Computed values

[harmonic transition-state theory on r2SCAN+rVV10//rev-vdW-DF2] HCOOH* → HCO* + OH* on C2H5-precovered Ru(10-15) (5.9 C2H5/nm²), A = 1.35 nm² (remark: the same calculation in rev-vdW-DF2 missed its lab check on clean surfaces' barriers; the layer rearranges into a higher form than its reference, and a lower one may exist; the layer has a lower arrangement that the search missed; the barrier may be too high, as the path starts above the reactants' lowest state; the search may have missed a lower arrangement of the layer): log10 of the rate constant of the forward reaction in s⁻¹ at 200 °C = 4.9, log10 of the rate constant of the forward reaction in s⁻¹ at 300 °C = 6.2, log10 of the rate constant of the forward reaction in s⁻¹ at 400 °C = 7.0
[harmonic transition-state theory on optB88-vdW//rev-vdW-DF2] splitting of chemisorbed SiI3CH3 into adsorbed SiI2CH3 and an iodine adatom on Si-terminated Mo5Si3(110) (remark: the same calculation in rev-vdW-DF2 missed its lab check on barriers; DFT didn't follow the whole path): log10 of the rate constant of the forward reaction in s⁻¹ at 200 °C = 11.2, log10 of the rate constant of the forward reaction in s⁻¹ at 300 °C = 11.5, log10 of the rate constant of the forward reaction in s⁻¹ at 400 °C = 11.6, log10 of the site-normalized backward rate constant in s⁻¹ at unit coverages, 300 °C = -3.2, log10 of the reactive sticking coefficient at 300 °C = 0.0